Calculated properties

DD-r2SCAN predicts that cobalt at the silicon position (CoSi) in 4H-CSi (at the h site of Si, total magnetic moment 0 μ_B for q = +1 and 1 μ_B for q = 0) (remark: a lower electronic state was found; such values missed their lab check) has an emission width at 0 K (electron capture at charge +1) of 0.42 eV.
r2SCAN+rVV10//rev-vdW-DF2 gives the reaction H2O* + O* → 2 OH* on Si-terminated IrSi(011) (axes b < a < c) (remark: the same calculation in rev-vdW-DF2 missed its lab check) an activation barrier from the separately adsorbed reactants of 0.16 eV.